Crystal, Case, Theory, Remark, Result
IrF6* dissociation to IrF5* + F* on NH/Ir(111) with 5.8 NH species/nm², surface cell area 1.03 nm², rev-vdW-DF2, "the layer rearranges into a higher form than its reference, and a lower one may exist", "dTS(Ir-F), breaking bond 2.65 angstrom; absolute value of the transition-state imaginary frequency, frozen slab 108 cm⁻¹; net Bader charge of the adsorbate at the transition state -1.68 e; zero-point energy correction to the forward activation energy -0.01 eV"
CH3NH2* → CH2NH2* + H* on the Al-terminated RuAl(100) surface, -, harmonic transition-state theory on RPBE//rev-vdW-DF2, -, "log10 of the reverse rate coefficient in s⁻¹ per surface site at 300 °C, for unit coverages of the reacting species -0.5; log10 of the fraction of gas-phase collisions with the surface that lead to reaction at 300 °C -12.4"